Compound; Space group; System; Method; Remark; Result
AgGaSTe; Cc, no. 9; (221) surface plane, terminated by AgGa2Te2S over S, from the bulk band edges; r2SCAN+rVV10; -; electron affinity 4.46 eV
diamond (C); -; substitutional Sn impurity complexed with a substitutional Al impurity (Sn_C–Al_C); r2SCAN; -; "lowest energy found relative to the nearest pair (charge -1, 2.52 Å apart) -2.07 eV; lowest energy found relative to the nearest pair (charge -1, 2.95 Å apart) -2.21 eV; lowest energy found relative to the nearest pair (charge -1, 3.56 Å apart) -1.76 eV"
Ba2Ti4O9F2; C2/m; -; r2SCAN with HSE06 band edges; only lower bounds; "p type limit above valence band 2.02 eV; n type limit below conduction band -0.35 eV"
D019 Co3W; -; isolated Cu impurity; r2SCAN; it replaces Co; "heat of solution at saturation 0.40 eV; change of volume 1.2 Å³ per solute atom"
F2NaO2V; P21, no. 4; missing F atom (Va_F), under growth conditions most conducive to the defect, on the 2a site at (0.36, 0.5, 0.24); r2SCAN with HSE06 band edges; further charges may be stable; formation energy with Fermi level in mid gap -0.10 eV
GeO3Sr; P-1, no. 2; Al on the Ge site (Al_Ge), on the 2i (0.24, 0.2, 0.86) site; r2SCAN with HSE06 band edges; -; "unpaired electrons (charge +1) 0.00; unpaired electrons (charge 0) 1; unpaired electrons (charge -1) 0.00"
scheelite-type AsLaO4; -; missing O atom (v_O); HSE06; further charges may be stable; "transition level above valence band (+2/0) 2.59 eV; transition level below conduction band (+2/0) 3.69 eV"
orthorhombic perovskite AlO3Sc; -; Si on the Al site (Si_Al); r2SCAN with HSE06 band edges; further charges may be stable; "unpaired electrons (charge +1) 0.00; unpaired electrons (charge 0) 1"
Cu2SSe3SnZn; P1, no. 1; Al on the Sn site (Al_Sn), under the most favorable growth conditions for the defect; r2SCAN with HSE06 band edges; -; formation energy with Fermi level in mid gap 0.50 eV
beta-Li3PO4; Pmn21; Cl on O's site, site 4b at 0.21 0.69 0.4; r2SCAN with HSE06 band edges; -; emission width at 300 K (hole capture at charge 0) 1.02 eV
HoRu2SiC; Cmcm; (100) surface, ending in HoRu2SiC over HoRu2SiC; r2SCAN; -; surface energy 2.30 J/m2
RbS2Y; R-3m, no. 166; S self-interstitial (S_i), under the most favorable growth conditions for the defect; r2SCAN+rVV10 with HSE06 band edges; -; formation energy with Fermi level in mid gap 1.55 eV
Y0.35Sc0.65VO4; I41/a; random alloy; HSE06; -; theoretical band gap 4.14 eV
AsInSe3; C2/m, no. 12; interstitial H (H_i); HSE06; further charges may be stable; "transition level above valence band (+1/-1) 0.73 eV; transition level below conduction band (+1/-1) 0.14 eV"
Mg2SeTe; Cm, no. 8; F on the Te site (F_Te), under growth conditions most conducive to the defect, on the 2a site at (0.43, 0, 0.8); r2SCAN+rVV10 with HSE06 band edges; -; formation energy with Fermi level in mid gap 1.28 eV
α-quartz O2Si; P3221, no. 154; Sb hopping between interstitial positions, q = -1; r2SCAN; "r2SCAN's barrier changed by +0.34 eV from the smaller supercell to the larger, so it may not be converged in the cell's size; The lowest form's or the saddle's largest moves, in the smaller cell and then in HSE06, add up to over 0.8 Å, so HSE06's value is less sure"; migration barrier (along [0 0 1]) 0.87 eV